First-principles data

Ag₂CdSnTe₄ in I-42m | r²SCAN+rVV10 | 298 K rms displacement ⟨u_c²⟩^(1/2) of tellurium atoms 0.140 angstrom | rms displacement of Te perpendicular to c at 298 K 0.151 angstrom
SrZnOS in P6₃mc | r2SCAN meta-GGA | 298 K rms displacement ⟨u_c²⟩^(1/2) of sulfur atoms 0.101 angstrom | rms displacement of S perpendicular to c at 298 K 0.087 angstrom